* GaSb–Mg0.8125Hg0.1875Se heterointerface, strained to GaSb (110): HSE06 + spin-orbit coupling (remark: this method failed a lab check: barrier for electrons) Ec(Hg0.1875Mg0.8125Se) - Ec(GaSb) -0.246 eV
* Al7Cu16Zr6 (space group Fm-3m, no. 225): r2SCAN magnetization M 0.0 μB per atom
* P21/m TaSe3(001) on P-3m1 CaZn2As2(0001), fit 2: r2SCAN+rVV10 minimum atom–atom distance between film and substrate 2.54 Å, interface dipole barrier 0.906 eV
* film of tetragonal Zr3GeO8(101) on cubic BaSe(100): r2SCAN+rVV10 separation work 1.41 J/m2, minimum atom–atom distance between film and substrate 2.49 Å, interface dipole barrier 0.379 eV